DFT results

When the Re_Hf defect in monoclinic HfO2 (space group P21/c) (net magnetization 0 μB (q = +3), 1 μB (q = +2)) is calculated with DD-r2SCAN (remark: the host also self-traps holes; such values missed their lab check), the classical (Franck-Condon) emission energy for radiative hole capture at charge +2 is 0.61 eV and the E_abs for hole photoemission to the valence band from q = +3 (vertical) is 2.47 eV.